Simulation summary

Crystal; System; Functional; Remark; Result
water molecule taken up intact or as two OH groups by amorphous InGaZnO4 formed by cooling at 270 kelvin per picosecond; at a site beside a void where it rests at charge 0 as two hydroxyls, with O bonded to Zn at 2.00 Å, Zn at 2.06 Å, Ga at 2.11 Å, and O bonded to Zn at 2.06 Å, In at 2.11 Å, Fermi level at the conduction band minimum, against water vapour; HISS; "a learned potential made the glass; not checked against measurements, and a related check on crystals missed; without dispersion; one site in one model"; formation energy (charge 0) -1.20 eV
SiOCH, modeled as methylated amorphous SiO2 with 2.8 Si-CH3 and 1.4 OH per nm²; reaction O-H* + BuCN → O-(BuCN·H)* (BuCN = pentanenitrile), 1.45 nm² cell; ωB97M-V//r2SCAN+rVV10; "r2SCAN+rVV10 missed its lab check on barriers; one patch of a glass that a learned potential made; the slab may have a lower form"; "activation barrier (from the adsorbed state) 2.35 eV; transition-state energy (relative to the separated reactants) 1.40 eV"
InMe3 adsorbed on Si(111), with one Cl on each top Si atom; coverage 0.87 per nm², reacted: split into InC2H6Cl (with Cl from the surface, unbound) and CH3 (on Si), 1 In-C bond opened; r2SCAN+rVV10; "not checked against measurements; other products may be lower"; reactive adsorption energy from the gas (negative if exothermic) -1.54 eV
SiH3(NiPr2) adsorbate on dimerized Si0.5Ge0.5(100), 2×1 reconstruction, every dimer atom carrying exactly one H; coverage 0.82 per nm², intact; HSE06-D3//r2SCAN+rVV10; "not checked against measurements; one random arrangement of the alloy"; adsorption energy (negative if bound) -0.60 eV
the gas-phase reaction As(NCO)3 → As(NCO)2 + NCO; -; a collision-limit estimate on PBE0-D3(BJ); not checked against measurements; "log10 of an upper bound on the high-pressure rate constant in s⁻¹ (200 °C) -16.0; log10 of an upper bound on the high-pressure rate constant in s⁻¹ (300 °C) -9.9; log10 of an upper bound on the high-pressure rate constant in s⁻¹ (400 °C) -5.7"
initially bare Pt(111), after adsorbing 5.0 I per nm²; 0.80 nm² cell; r2SCAN+rVV10; r2SCAN+rVV10's magnetism here may be an artefact; "mean Bader charge (added I bonded to 3 Pt, in an fcc hollow) 0.02 e; mean I-Pt bond length (added I bonded to 3 Pt, in an fcc hollow) 2.725 Å"
amorphous HfO2 with 6.7 OH per nm²; "Cl atom (in Cl2HHfO; bonded to Hf; one of 2 alike) of the adsorbed product of the step O-HfCl3* + H2O → O-HfCl2(OH)* + HCl (earlier: HfCl4 binds at O-H and loses Cl as HCl), coverage 0.84 per nm²"; PBEsol ΔSCF on r2SCAN+rVV10 geometries; "its lab check passed, but had no case like this; one small patch, and a learned potential made the glass; the product may have lower forms"; core-level Cl 2p3/2 binding energy (from the vacuum level of the adsorbate-free surface, calibrated to one measured line) 203.32 eV
clean molybdenum (110) surface; "reaction Hf(NMe2)4 → Hf(NMe2)3* + NMe2* (Hf(NMe2)4 = tetrakis(dimethylamido)hafnium) at a full inhibitor layer of ethanol (bound by EtOH → C2H5O* + ½ H2; 5.9 per nm²), less one molecule per cell,, 1.54 nm² cell, gas at 10 Pa"; transition-state theory on r2SCAN+rVV10; "not checked against measurements; the inhibitors move aside, over an unknown barrier; the reference layer relaxed to a lower form; with estimated vibrations"; "log10 of the prefactor of the reaction from the adsorbed state in s⁻¹ (250 °C) 9.0; log10 of the rate constant of the reaction from the adsorbed state in s⁻¹ (250 °C) -15.0"
c-[C(C(CH2)(CH3))CHCHC(CH3)CHCH] adsorbed on Ru(0001); -; RPBE//rev-vdW-DF2; the same calculation in rev-vdW-DF2 missed its lab check; "adsorption energy (negative if bound) -1.13 eV; formation energy (against CH4(g) and H2(g)) 10.12 eV"
4H-SiC; complex formed by a phosphorus dopant on a silicon site and a boron dopant on a carbon site, 4H polytype, charge 0, on the C site with 4 Si at 1.89 Å and the Si site with 4 C at 1.88 to 1.89 Å, atom: B with 1 P at 1.85 Å and 3 Si at 1.94 Å, part of the defect; PBEsol ΔSCF on r2SCAN geometries; such values missed their lab check, which had only other elements; core-level B 1s binding-energy shift (relative to B on Si's site at charge -1) -2.55 eV
gas-phase dissociative electron attachment e⁻ + InCl2(SMe) → InCl(SMe)⁻ + Cl; -; ωB97M-V//ωB97X-D3(BJ); not checked against measurements; thermochemical threshold energy at 0 K 0.98 eV
gaseous HfMe2⁺; doublet, cation of: dimethylhafnium; ωB97X-D3(BJ); -; "Hirshfeld charge on the Hf atom 1.07 e; Hirshfeld charge on each methyl ligand -0.04 e; Hirshfeld spin population on the Hf atom 0.94; Hirshfeld spin population on each methyl ligand 0.03"